Computed values

Calculations on LiB(OH)4 [Pbca] with DFT-HSE06 yield a computed minimum direct band gap of 7.56 eV and a bandgap calculated with spin–orbit coupling (SOC) of 7.56 eV. With DFT-r2SCAN, we obtain for tetragonal Al3AgSc4 [P4/mmm] an electric field gradient (EFG) Vzz at silver nuclei of -1.26 ×10²¹ V/m² and an EFG asymmetry parameter η at the Ag site of 0.00. Calculations on monoclinic Ga4In2Mg3 [C2/c] with DFT-r2SCAN yield a bulk resistivity times mean free path along the axis where the product is largest of 15.8 ×10⁻¹⁶ Ω m². With DFT-r2SCAN, we obtain for tetragonal FeCr8 [I4/mmm] a Cr 3d PDOS per atom integrated over occupied states of 5.0, an EF-referenced center of mass of the occupied Cr 3d partial DOS of -2.64 eV, a Fe 3d PDOS per atom integrated over occupied states of 6.7 and an EF-referenced center of mass of the occupied Fe 3d partial DOS of -2.53 eV. Calculations on triclinic BiAg3Sb2S6 [P-1] with r²SCAN shifted to the HSE06 gap + SOC yield a static index of refraction (electronic only) of 3.18, a high-frequency dielectric constant ε∞ of 10.1, a RI at 589 nm of 4.00, a birefringence Δn at long wavelengths of 0.149, a birefringence Δn at 589 nm of 0.397 and a direct-transition absorption onset at α = 1 × 10⁴ cm⁻¹ of 1.71 eV. With DFT-r2SCAN, we obtain for orthorhombic Al2Ni8P [Immm] a spectral extent of optical hyperbolicity of 0.00 eV and an average interband dielectric loss factor ε″ over the 800–2500 nm band of 45. With r²SCAN+rVV10 shifted to the HSE06 gap, we obtain for monoclinic ReTl2I2Cl4 [C2/m] a principal refractive index at 589 nm (axis inclined 20° to c) of 2.39, a b-axis refractive index at 589 nm of 2.40 and a RI at 589 nm (vibration direction 54° from a) of 2.52. With DFT-HSE06, we obtain for triclinic AlAg2AsS4 [P1] a computed electronic band gap of 2.35 eV. With DFT-r2SCAN, we obtain for Ce2Ru2Pb [Cmmm] an unscreened plasma energy of the conduction electrons of 3.06 eV, a lowest unscreened intraband plasma energy over electric-field directions of 1.73 eV, an energy of the lowest-lying plasmon of 13.80 eV, a fraction of incident sunlight absorbed by an opaque specimen of 41 %, a visible light transmittance of a 10 nm film of 16 % and a spectral extent of optical hyperbolicity of 0.00 eV. Calculations on PtTe2I [C2/m] with r²SCAN+rVV10 yield a spectral extent of optical hyperbolicity of 0.00 eV and an average interband dielectric loss factor ε″ over the 800–2500 nm band of 20. With DFT-r2SCAN, we obtain for Rb2CeO3 [C2/m] a NN Ce–O separation of 2.30 Å and a NN Rb–O separation of 2.71 Å. With DFT-HSE06, we obtain for monoclinic NpMgTl2S4 [P2/m] a computed electronic band gap of 1.70 eV. Calculations on tetragonal CuRu2Lu3 [P4/mmm] with DFT-r2SCAN yield a heat of formation of -0.45 eV atom⁻¹. Calculations on CaLaAg4 [Imm2] with DFT-r2SCAN yield a plasma frequency ωp of 3.90 eV, a Fermi-surface rms average of vF of 4.98 ×10⁵ m/s, a product of electrical resistivity ρ and carrier mean free path λ of 17.3 ×10⁻¹⁶ Ω m², a minimum plasma frequency of 3.35 eV, a maximum plasma frequency of 4.69 eV and a product of resistivity and electron mean free path along the most favourable axis of 12.6 ×10⁻¹⁶ Ω m². Calculations on triclinic PuIn2CuO8 [P-1] with r²SCAN+U yield an In NQCC (absolute value) of 136 MHz and a highest In NQR frequency of 20.9 MHz. Calculations on monoclinic PuU2PaAs4 [P2/m] with DFT-r2SCAN yield a cell volume per atom of 25.3 Å³ per atom. With r²SCAN shifted to the HSE06 gap, we obtain for tetragonal Cd5OS4 [I-4m2] an ordinary refractive index at 589 nm of 2.50 and an index of refraction for c-polarized light (589 nm) of 2.58. Calculations on orthorhombic Sn2USe4 [Pbam] with r²SCAN+rVV10 yield a conduction-band density-of-states effective mass of 1.5 m₀, an effective conduction band density of states (300 K) of 4.4e+19 cm^-3, a splitting between the lowest CB and the next like-spin CB of 0.10 eV, a separation between the spin-up and spin-down conduction band minima of 0.48 eV, a valence-band hole effective mass of 2.2 m₀ and a hole density-of-states effective mass of 4.4 m₀. With DFT-r2SCAN, we obtain for NaY2SbO6 [R3] a conduction-band density-of-states effective mass of 0.55 m₀, an effective conduction band density of states (300 K) of 1e+19 cm^-3, a ΔE to next CB of 2.35 eV, a valence-band hole effective mass of 10 m₀, a hole density-of-states effective mass of 24 m₀ and an effective valence band density of states (300 K) of 2.9e+21 cm^-3. Calculations on Sc4BiSbN [Cmcm] with DFT-r2SCAN yield a plasma frequency ωp of 2.74 eV, a Fermi-surface rms average of vF of 2.96 ×10⁵ m/s, a product of electrical resistivity ρ and carrier mean free path λ of 21.6 ×10⁻¹⁶ Ω m², a minimum plasma frequency of 2.08 eV, a maximum plasma frequency of 3.05 eV and a product of resistivity and electron mean free path along the most favourable axis of 18.2 ×10⁻¹⁶ Ω m². Calculations on trigonal Hf3CPN [P-3m1] with DFT-r2SCAN yield a CIELAB lightness L* of 78, a CIELAB red-green coordinate a* of 4, a CIE 1976 b* coordinate of 11 and a CIELAB chroma C* of 12. Calculations on monoclinic Ag3ClF5 [C2/m] with DFT-r2SCAN yield a plasma frequency ωp of 1.16 eV, a Fermi-surface rms average of vF of 1.91 ×10⁵ m/s, a product of electrical resistivity ρ and carrier mean free path λ of 77.3 ×10⁻¹⁶ Ω m², a minimum plasma frequency of 0.51 eV, a maximum plasma frequency of 1.48 eV and a product of resistivity and electron mean free path along the most favourable axis of 43.6 ×10⁻¹⁶ Ω m². With DFT-r2SCAN, we obtain for Sr4Ga2O7 [P21/c] a computed minimum direct band gap of 3.82 eV. Calculations on orthorhombic V2ZrP [Cmcm] with DFT-r2SCAN yield a NN V–P separation of 2.39 Å and a NN Zr–P separation of 2.68 Å.